{"compound": "Gd2BeB2C2", "space_group": "#65", "method": "DFT-r2SCAN", "volume [Å^3/atom]": 13}
{"compound": "perovskite caesium calcium hydride", "space_group": "#221", "method": "DFT-r2SCAN", "calculated density [g cm⁻³]": 3.00, "E_compound − E_competing phases [meV atom⁻¹]": 6, "cohesion energy [eV/atom]": 2.46}